Simulation summary

[r²SCAN+U] monoclinic Y₂W₂O₇ [C2/m]: formation energy = -2.94 eV per atom
[r²SCAN+rVV10] NbFeNiAs [P21/m] (remark: the magnetic order is undecided): largest atomic moment = 2.89 μB, magnetisation = 0.55 T, size of the spin polarisation at Fermi level = 10 %, lead of parallel spins over the best other order = 0.0 meV per magnetic atom